Task: estimate the r2SCAN+rVV10 result for phenol adsorbed on clean ruthenium (0001) surface (cell footprint 1.01 nm²).
Answer: minimum interatomic distance between C of the adsorbed molecule and Ru of the substrate surface 2.16 Å, adsorption-induced strain of the molecule's most stretched C–C bond 4 % and net Bader charge of the adsorbed molecule -0.35 e